DFT results

formula & space group & case & functional & result \\
\hline
LaYCuZn & F-43m, #216 & keeping the LaYAgZn lattice & AM05 & density of states within about 0.2 eV of the Fermi level 1.018 states/eV per atom; mean Fermi velocity 3.082 10⁵ m/s \\
WTi2Ru5 & Fmm2, #42 & keeping the WMo2Ru5 lattice & PBEsol & density of states within about 0.2 eV of the Fermi level 1.130 states/eV per atom \\
WRu4Al3 & P4/mmm, #123 & - & r2SCAN & density of states within about 0.2 eV of the Fermi level 0.293 states/eV per atom \\
ScZn2 & P6/mmm & - & optB88-vdW & density of states within about 0.2 eV of the Fermi level 0.714 states/eV per atom; mean Fermi velocity 4.566 10⁵ m/s \\